Calculated properties

CCSD(T) with measured sublimation enthalpies predicts that the reaction MoOCl4(g) → Mo(s) + 2 Cl2(g) + 1/2 O2(g) has a reaction enthalpy at 298 K of 5.59 eV.